Calculations on PbZn₂O₄ (Fd-3m) with SevenNet-0 (machine-learned potential) yield a G_VRH of 30.50 GPa, an E_Hill of 85.01 GPa, an elastic modulus C11 of 149.2 GPa, an elastic modulus C12 of 125.2 GPa, an elastic modulus C44 of 55.88 GPa and a Poisson's ratio νH in the Hill approximation of 0.394.
With PBEsol, we obtain for Al₆GaSb₃As₄ (C2/m) a mean atomic volume of 20.3 Å³/atom.
Calculations on AgCuIn₂ (Pm) with rev-vdW-DF2 yield a density of states N(E) averaged over approximately EF ± 0.2 eV of 0.350 states/eV per atom.
With HSE06, we obtain for NiFe₂Mn (R-3m) a density of states N(E) averaged over approximately EF ± 0.2 eV of 0.374 states/eV per atom, a spin polarisation in the vicinity of the Fermi level of -39.77 % and a highest spin moment of any atom of 3.933 Bohr magnetons.